r2SCAN+rVV10 predicts that the etch step (*Si)(*SiH)2SiH + H2O(g) + H2O(g) → (*Si)(*SiH)2Si(OH) + H2(g) + H2O(g) (H2O replacing H, with a second H2O as the proton's relay) on slab of Si(110) whose top-layer atoms are each capped with one H (1.25 nm² cell) (remark: its k-points omit Γ, so the gap may be too wide) has a lowest unoccupied energy level of the slab relative to vacuum after the reaction step and removal of any gaseous product of -3.31 eV.